Within r2SCAN+rVV10, BCl₃ on a-HfO₂ with 6.7 F per nm² (coverage 0.84 per nm², intact) (remark: one small patch, and a learned potential made the glass; the surface is metastable, as it has a lower form) is found to have a net charge of the adsorbed species by Bader partitioning of 0.06 e and a vacuum-level change caused by the adsorbate of 0.45 eV. Within PBEsol, In- and Ta-codoped o-ZrO₂ (Pca2₁), In at 6.25% and Ta at 6.25% of the cation sublattice (stress-free, one quasi-random Zr28In2Ta2O64 cell) (remark: not checked against measurements) is found to have a lattice parameter a of 5.257 Å, a unit-cell dimension along the b axis of 5.044 Å and a unit-cell edge c of 5.070 Å.